Computed values

We ran r²SCAN-D4//ωB97X-D3(BJ) on the gas-phase dissociation BMe3(NMe3) → BMe3 + NMe3 (remark: not checked against measurements) and found that its energy required to break the bond at T = 0 K is 0.60 eV.
We ran PBE0-D3(BJ)//ωB97X-D3(BJ) on gas-phase ligand exchange between MoOCl3 and Al(CH3)3 to form MoO(CH3)Cl2 and Al(CH3)2Cl (remark: not checked against measurements) and found that its ΔH of reaction at 298 K is -77.1 kJ/mol.
We ran HSE06-D3//r²SCAN+rVV10 on O3 on the bare Y2O3(111) surface, bixbyite structure (molecularly adsorbed at 0.52 per nm²) (remark: the gap nearly closes, so it's sensitive to the cell and method) and found that its ΔE_ads (negative means binding) is -1.76 eV.
When SrTiO3 (perovskite, 4 f.u. cell, 1 Ba in place of Sr) ((001) film at -2% biaxial strain, space group Cmm2, pseudocubic axes a ≤ b, single domain at 0 K and fixed strain) is calculated with DFT (PBEsol) (remark: the same calculation in r2SCAN+rVV10 missed its lab check; for one orientation of the dopants; the cell is polar, so this may be a frozen ferroelectric's response; omits the quantum motion that keeps real SrTiO3 non-polar), the relative permittivity normal to the film between −1 and +1 MV/cm is 51.3, the out-of-plane induced polarization at 1 MV/cm (stiffer sense) is 4.38 μC/cm² and the dielectric energy storage density under 1 MV/cm perpendicular to the film for the stiffer field sign is 2.21 J/cm³.
We ran transition-state theory on r²SCAN+rVV10 on the reaction [C4H7O]* + HfCl4 → Cl* + [C4H7O]HfCl3* at a full inhibitor layer of butanal (bound by butanal → C4H7O* + ½ H2; 5.9 per nm²), less one molecule per cell, on clean (110) surface of molybdenum (1.54 nm² surface unit cell, gas-phase pressure of 10 Pa) (remark: not checked against measurements; an inhibitor lifts off the surface, over an unknown barrier; an unconfirmed saddle; includes a rearrangement of the surface; the top may be a constrained point on the way into the layer; with estimated vibrations) and found that its Arrhenius activation energy for reaction from the adsorbed state (250 °C) is 0.64 eV, its log10 A (s⁻¹), reaction from the adsorbed state, 250 °C is 12.5, its log10 of the first-order rate constant for reaction of the adsorbed species, in s⁻¹, at 250 °C is 6.3, its log10 of the rate constant of the reverse reaction in s⁻¹ at 250 °C is 4.9 and its log10 of the forward turnover frequency in s⁻¹ at 250 °C, neglecting the reverse reaction is -2.9.
When lone Ir atom on a substrate-free pristine 1T-TiS2 single layer (landing site, 48 atoms in the sheet supercell) is calculated with r²SCAN+rVV10, the work function of the face carrying the atom is 5.81 eV.
When the reaction Si-O + NH3 → Si-NH2 + H-O of one molecule with one Si-O bond in amorphous silicon oxycarbide with 9% C and no H (modelled as Si42C10O64) (at one 1.61 Å bond picked as typical, with the attacked Si bonded to 4 O, and the leaving O to 2 Si at an angle of 129° to the bond, with the molecule beside it, before it reacts) is calculated with r²SCAN+rVV10 (remark: the glass is a bond-switching model), the Si–O distance (attacked atom to leaving atom) is 1.62 Å, the Si(attacked)–N(molecule) distance is 6.28 Å, the interatomic distance between the reacting molecule's N and the migrating H is 1.02 Å and the O···H distance (leaving atom to transferred atom) is 5.62 Å.
We ran PBE0-D3(BJ)/SMD//B3LYP-D4 with no outer waters on the ligand exchange [Cd(H2O)7]²⁺ + C6H4N3⁻ ⇄ [Cd(C6H4N3)(H2O)5]⁺ + 2 H2O in aqueous medium (ligand, in any protonation state: benzotriazole) (remark: the same calculation in ωB97M-V/SMD missed its lab check; the method's mean absolute error on like measurements is 8.8 log units) and found that its log10 of the stability constant at 25 °C is 10.0.
When an O atom (neighbours Ga at 1.97 Å (which has 4 O), Ga at 1.99 Å (4 O), Ga at 2.02 Å (4 O), Zn at 2.20 Å (5 O); 2.43 Å from the defect) at an O vacancy (charge +2; the missing O was bonded to 1 Ga and 2 Zn; nearest metals Zn at 1.9 Å, Ga at 2.1 Å, Zn at 2.6 Å, Zn at 2.8 Å and Zn at 3.3 Å) in amorphous InGaZnO4 is calculated with r2SCAN meta-GGA (remark: such values missed their lab check; a learned potential made the glass; the sign means little, as η is near 1), the ¹⁷O quadrupole coupling constant (C_Q) is -3.13 MHz and the η (EFG) is 0.97.
When Pca2_1 Hf0.5Zr0.5O2:(La,Ti) with 12.5% La and 6.25% Ti on the cation sublattice and 3.12% charge-compensating V_O on the O sublattice (zero external stress, one special quasi-random Hf13Zr13La4Ti2O62 cell, domain-wall-free switching with interchange of the spacer and polar layers) is calculated with DFT-LDA (remark: not checked against measurements; includes an atom's hop to another site), the energy barrier for polarization reversal is 36.7 meV per formula unit, the ΔE(reversed − initial), same dopant site occupancy is 33.3 meV per formula unit and the spontaneous polarisation along c, taken as half the switched charge is 40.6 μC/cm².
We ran PBE0-D3(BJ) on gaseous Cu(OiPr) and found that its coordination bond length Cu-O, central atom to ligand is 1.774 Å, its intrinsic atomic orbital charge on the central Cu is 0.58 e and its central-atom Cu charge from Bader charge analysis is 0.55 e.
When Ir(cyclo[CH2CHCHCHCHCH]) adsorbed on Ir(111) is calculated with rev-vdW-DF2, the shortest bond from adsorbate Ir to surface Ir is 2.51 Å, the largest Ir-C bond length inside the adsorbate is 2.23 Å and the longest C-C bond length in the adsorbate is 1.51 Å.